Simulation summary

Compound; Case; Theory; Remark; Result
F atom transfer from adsorbed AlClF to the Al-terminated RuAl(100) surface, leaving AlCl*; -; harmonic transition-state theory on optB88-vdW//rev-vdW-DF2; the same calculation in rev-vdW-DF2 missed its lab check on barriers; "base-10 logarithm of the forward reaction rate constant in s⁻¹ at 200 °C 6.9; base-10 logarithm of the forward reaction rate constant in s⁻¹ at 300 °C 8.0; base-10 logarithm of the forward reaction rate constant in s⁻¹ at 400 °C 8.8; log10 kb (s⁻¹ per site, unit coverages) at 300 °C 10.6"
reaction TiCl4* + Si* → TiCl3* + SiCl* on Si-terminated C54-TiSi2(111); -; harmonic transition-state theory on rev-vdW-DF2; "this method missed its lab check on barriers; the surface itself rearranges"; "log10 of the forward rate coefficient in s⁻¹ per surface site at 200 °C, for unit coverages of the reactants 6.7; log10 of the forward rate coefficient in s⁻¹ per surface site at 300 °C, for unit coverages of the reactants 7.7; log10 of the forward rate coefficient in s⁻¹ per surface site at 400 °C, for unit coverages of the reactants 8.4"
decomposition step of surface-bound cyclic CCH(O)CHCHCH to cyclic CCCH(O)CHCH plus adsorbed H on Ru(10-15); -; harmonic transition-state theory on RPBE//rev-vdW-DF2; -; "base-10 logarithm of the forward reaction rate constant in s⁻¹ at 200 °C 9.5; base-10 logarithm of the forward reaction rate constant in s⁻¹ at 300 °C 10.2; base-10 logarithm of the forward reaction rate constant in s⁻¹ at 400 °C 10.7; log10 kb (s⁻¹ per site, unit coverages) at 300 °C 7.0"
SiHI2* → SiI2* + H* on the Ni/Si-terminated NiSi(010) surface (lattice parameters b < a < c); -; harmonic transition-state theory on rev-vdW-DF2; "this method missed its lab check on barriers; a bond is so stretched that an adsorbate may be little more than its pieces; the barrier may be far too high, as the path may not begin at the reactant's lowest pose"; "base-10 logarithm of the forward reaction rate constant in s⁻¹ at 200 °C 9.9; base-10 logarithm of the forward reaction rate constant in s⁻¹ at 300 °C 10.4; base-10 logarithm of the forward reaction rate constant in s⁻¹ at 400 °C 10.8"
reaction of adsorbed NH2 with adsorbed O to form adsorbed NH and OH on silicon-terminated RhSi(011) (MnP-type structure with b < a < c); -; harmonic transition-state theory on optB88-vdW//rev-vdW-DF2; the same calculation in rev-vdW-DF2 missed its lab check on barriers; "log10 of the forward rate coefficient in s⁻¹ per surface site at 200 °C, for unit coverages of the reactants 10.3; log10 of the forward rate coefficient in s⁻¹ per surface site at 300 °C, for unit coverages of the reactants 10.8; log10 of the forward rate coefficient in s⁻¹ per surface site at 400 °C, for unit coverages of the reactants 11.1; log10 kb (s⁻¹ per site, unit coverages) at 300 °C 13.1"
Ta(N(CH3)2)5* → Ta(N(CH3)2)4* + N(CH3)2* on the Si-terminated TaSi2(10-12) surface; -; harmonic transition-state theory on optB88-vdW//rev-vdW-DF2; the same calculation in rev-vdW-DF2 missed its lab check on barriers; "base-10 logarithm of the forward reaction rate constant in s⁻¹ at 200 °C 4.2; base-10 logarithm of the forward reaction rate constant in s⁻¹ at 300 °C 5.3; base-10 logarithm of the forward reaction rate constant in s⁻¹ at 400 °C 6.0; log10 kb (s⁻¹ per site, unit coverages) at 300 °C -6.1; log10 of the fraction of gas-phase collisions with the surface that lead to reaction at 300 °C -3.2"
CH3C(C)C* → CH2C(C)C* + H* on Ni(111); -; harmonic transition-state theory on optB88-vdW//rev-vdW-DF2; the same calculation in rev-vdW-DF2 missed its lab check on barriers; "base-10 logarithm of the forward reaction rate constant in s⁻¹ at 200 °C -0.8; base-10 logarithm of the forward reaction rate constant in s⁻¹ at 300 °C 1.5; base-10 logarithm of the forward reaction rate constant in s⁻¹ at 400 °C 3.2; log10 kb (s⁻¹ per site, unit coverages) at 300 °C 6.7"
CCCHCHCHCO* → CCHCHCHCC* + O* on Cu(111); -; harmonic transition-state theory on r²SCAN+rVV10//rev-vdW-DF2; the same calculation in rev-vdW-DF2 missed its lab check on barriers; "base-10 logarithm of the forward reaction rate constant in s⁻¹ at 200 °C 2.4; base-10 logarithm of the forward reaction rate constant in s⁻¹ at 300 °C 3.8; base-10 logarithm of the forward reaction rate constant in s⁻¹ at 400 °C 4.8; log10 kb (s⁻¹ per site, unit coverages) at 300 °C 4.0"
*AlH3 + *CoCl2 → *AlH3Cl + *CoCl on the mixed Al/Co-terminated CoAl(110) surface; -; harmonic transition-state theory on rev-vdW-DF2; "this method missed its lab check on barriers; the program warned about an electronic state; only an estimate, as no saddle converged"; "log10 of the forward rate coefficient in s⁻¹ per surface site at 200 °C, for unit coverages of the reactants 12.7; log10 of the forward rate coefficient in s⁻¹ per surface site at 300 °C, for unit coverages of the reactants 12.6; log10 of the forward rate coefficient in s⁻¹ per surface site at 400 °C, for unit coverages of the reactants 12.6; log10 kb (s⁻¹ per site, unit coverages) at 300 °C 9.4"
reaction Ir(MeCp)(chd)* → Ir(cyclo[CH2CHCHCHCHCH])(MeCp)* + H* on Ir(111) precovered with 1.2 (MeCp) per nm²; 1.61 nm² cell, chd: 1,3-cyclohexadiene; harmonic transition-state theory on rev-vdW-DF2; "this method missed its lab check on clean surfaces' barriers; may be too fast, as any rise to the separated fragments isn't counted"; "base-10 logarithm of the forward reaction rate constant in s⁻¹ at 200 °C 8.1; base-10 logarithm of the forward reaction rate constant in s⁻¹ at 300 °C 8.8; base-10 logarithm of the forward reaction rate constant in s⁻¹ at 400 °C 9.3"
the reaction BH2F* → BH2* + F* on Mo(110); -; harmonic transition-state theory on rev-vdW-DF2; this method missed its lab check on barriers; "base-10 logarithm of the forward reaction rate constant in s⁻¹ at 200 °C 6.7; base-10 logarithm of the forward reaction rate constant in s⁻¹ at 300 °C 7.8; base-10 logarithm of the forward reaction rate constant in s⁻¹ at 400 °C 8.6; log10 kb (s⁻¹ per site, unit coverages) at 300 °C 4.6; log10 of the fraction of gas-phase collisions with the surface that lead to reaction at 300 °C 0.0"
reaction Mo((CH3)3CNH)(NH3)* → Mo((CH3)3CNH2)(NH2)* on Mo/N-terminated β-Mo2N(001); -; harmonic transition-state theory on r²SCAN+rVV10//rev-vdW-DF2; "the same calculation in rev-vdW-DF2 missed its lab check on barriers; the program warned about an electronic state; further bonds break past the saddle"; "base-10 logarithm of the forward reaction rate constant in s⁻¹ at 200 °C 2.6; base-10 logarithm of the forward reaction rate constant in s⁻¹ at 300 °C 4.4; base-10 logarithm of the forward reaction rate constant in s⁻¹ at 400 °C 5.6; common logarithm of the rate constant of the back reaction in s⁻¹ at 300 °C 4.2"
CF4* → CF3* + F* on Rh(211); -; harmonic transition-state theory on r²SCAN+rVV10//rev-vdW-DF2; "the same calculation in rev-vdW-DF2 missed its lab check on barriers; the energy of spin polarization is rev-vdW-DF2's; may be too high, as its change with spin is borrowed; the slab's lower magnetic state isn't used"; "base-10 logarithm of the forward reaction rate constant in s⁻¹ at 200 °C -5.6; base-10 logarithm of the forward reaction rate constant in s⁻¹ at 300 °C -2.3; base-10 logarithm of the forward reaction rate constant in s⁻¹ at 400 °C 0.1; log10 kb (s⁻¹ per site, unit coverages) at 300 °C -10.7; log10 of the fraction of gas-phase collisions with the surface that lead to reaction at 300 °C -14.7"
dissociation of adsorbed MoOI into adsorbed MoO and I on Mo/Si-terminated tetragonal MoSi2(110); -; harmonic transition-state theory on optB88-vdW//rev-vdW-DF2; "the same calculation in rev-vdW-DF2 missed its lab check on barriers; the saddle has no imaginary mode on a rigid slab"; "base-10 logarithm of the forward reaction rate constant in s⁻¹ at 200 °C -3.3; base-10 logarithm of the forward reaction rate constant in s⁻¹ at 300 °C -0.6; base-10 logarithm of the forward reaction rate constant in s⁻¹ at 400 °C 1.4; log10 kb (s⁻¹ per site, unit coverages) at 300 °C 9.2"
reaction Al(N(CH3)2)3Br* → Al(N(CH3)2)2Br* + N(CH3)2* on Al-terminated γ-TiAl(110); -; harmonic transition-state theory on optB88-vdW//rev-vdW-DF2; the same calculation in rev-vdW-DF2 missed its lab check on barriers; "base-10 logarithm of the forward reaction rate constant in s⁻¹ at 200 °C 6.9; base-10 logarithm of the forward reaction rate constant in s⁻¹ at 300 °C 8.0; base-10 logarithm of the forward reaction rate constant in s⁻¹ at 400 °C 8.8; log10 kb (s⁻¹ per site, unit coverages) at 300 °C 2.7"
CHNH2* dissociation to NH2* + CH* on Al3Ta(110)-Al; -; harmonic transition-state theory on optB88-vdW//rev-vdW-DF2; the same calculation in rev-vdW-DF2 missed its lab check on barriers; "base-10 logarithm of the forward reaction rate constant in s⁻¹ at 200 °C 7.8; base-10 logarithm of the forward reaction rate constant in s⁻¹ at 300 °C 8.9; base-10 logarithm of the forward reaction rate constant in s⁻¹ at 400 °C 9.6; log10 kb (s⁻¹ per site, unit coverages) at 300 °C -2.3"